Calculated properties

Q: What does r2SCAN molecular dynamics give for the recoil ejection of SiF from the surface of initially bare β-Si3N4(10-10), then modified (added HF: 0.8 per nm²) (15.37 eV center-of-mass recoil of SiF along the outward normal, with its Si atom 1.58 Å below the highest atom and 3 Si-N bonds to the substrate, cell area 1.32 nm², T = 0 K, one trajectory)?
A: The attractive force drawing SiF back to the surface after 96.31 fs is 0.28 eV/Å.